First-principles data

Formula	Space group	System	expt.	Functional	Remark	Result
ZrPdCu<sub>4</sub>	F-43m	-	-	r²SCAN	-	min. optical phonon freq. at Γ (imag. as negative) 112.2 cm^-1
Heusler YPd<sub>2</sub>Sn	-	-	-	HSE	doubtful: differences from other cells or methods may come from unequal k-meshes, smearings or other settings	min. optical phonon freq. at Γ (imag. as negative) 55.91 cm^-1
HfSn3SSe7	P3m1	-2.4% biaxial strain in the (0001) plane	-	rVV10	-	min. optical phonon freq. at Γ (imag. as negative) 14.49 cm^-1
CaLa<sub>2</sub>Ga<sub>3</sub>	P4/mmm	-	-	HSE	-	min. optical phonon freq. at Γ (imag. as negative) 60.66 cm^-1
MgB<sub>2</sub>GeN<sub>4</sub>	I-42m	at 4 GPa	-	GGA-PBEsol	-	min. optical phonon freq. at Γ (imag. as negative) 316.9 cm^-1; mean electronic dielectric constant ε<sub>∞</sub> 5.342; long-wavelength refractive index n<sub>∞</sub> averaged over polarisation directions 2.311; optical birefringence (extraordinary minus ordinary) 0.098
ordered ZnS<sub>0.8</sub>Se<sub>0.2</sub>	I-4	-	-	r²SCAN	-	min. optical phonon freq. at Γ (imag. as negative) 90.98 cm^-1; mean phonon thermal conductivity κ<sub>ph</sub> at a temperature of 300 K 23.51 W m-1 K-1; lattice thermal conductivity perpendicular to the c axis at 300 K 23.97 W m-1 K-1; c-axis phonon thermal conductivity κ<sub>ph</sub> at T = 300 K 22.59 W m-1 K-1; directionally averaged lattice thermal conductivity at 300 K without isotope scattering 25.17 W m-1 K-1
Rb<sub>2</sub>SCl<sub>6</sub>	Fm-3m	+0.5% uniaxial strain along [111]	-	PBEsol+D3(BJ)	-	min. optical phonon freq. at Γ (imag. as negative) 61.62 cm^-1; mean electronic dielectric constant ε<sub>∞</sub> 4.075; long-wavelength refractive index n<sub>∞</sub> averaged over polarisation directions 2.019; optical birefringence (extraordinary minus ordinary) -0.007
CuCd<sub>2</sub>AlS<sub>4</sub>	I-4	-	-	HSE	-	min. optical phonon freq. at Γ (imag. as negative) 65.18 cm^-1
LiNi<sub>2</sub>P<sub>2</sub>	I4/mmm	+4.5% biaxial strain in the (001) plane	-	GGA-PBEsol	-	min. optical phonon freq. at Γ (imag. as negative) 116.4 cm^-1
BaZnOS	P63mc	-	-	GGA-PBEsol	-	min. optical phonon freq. at Γ (imag. as negative) 50.06 cm^-1; mean electronic dielectric constant ε<sub>∞</sub> 5.148; long-wavelength refractive index n<sub>∞</sub> averaged over polarisation directions 2.269; optical birefringence (extraordinary minus ordinary) -0.243
IrPt<sub>4</sub>	I4/m	-1% uniaxial strain along [110]	-	r²SCAN	-	min. optical phonon freq. at Γ (imag. as negative) 97.68 cm^-1
Ti<sub>2</sub>MoRu	P4/mmm	-	-	rev-vdW-DF2	-	min. optical phonon freq. at Γ (imag. as negative) 143.9 cm^-1
AgCuCdSiS<sub>4</sub>	I-4	-	-	Hartree-Fock	doubtful: it relaxed to a cell whose proportions differ from the given one's by over 8%	min. optical phonon freq. at Γ (imag. as negative) 55.69 cm^-1
lead metasilicate (PbSiO<sub>3</sub>)	Pm-3m	-4.5% biaxial strain in the (001) plane	unstrained PbSiO3 (monoclinic): refractive index 1.961 (at 589 nm, single value)	r²SCAN	-	min. optical phonon freq. at Γ (imag. as negative) -349.5 cm^-1; mean electronic dielectric constant ε<sub>∞</sub> 5.516; long-wavelength refractive index n<sub>∞</sub> averaged over polarisation directions 2.349
Ta3W2Cu	P4/mmm	-	-	HSEsol	-	min. optical phonon freq. at Γ (imag. as negative) 64.27 cm^-1
CsAgAsCl<sub>6</sub>	C2	-0.5% uniaxial strain along [001]	-	r²SCAN	-	min. optical phonon freq. at Γ (imag. as negative) 22.71 cm^-1